First-principles data

1. MgZr₂C (R-3m, rhombohedral): DFT-r2SCAN density of states within about 0.2 eV of the Fermi level 0.415 states/eV per atom, mean Fermi velocity 3.742 10⁵ m/s, Drude plasma energy (mean over directions) 3.114 eV, Drude plasma energy (along c) 2.408 eV, resistivity times mean free path, ρλ (mean over directions) 25.00 10⁻¹⁶ Ω m², resistivity times mean free path, ρλ (in the basal plane) 20.83 10⁻¹⁶ Ω m²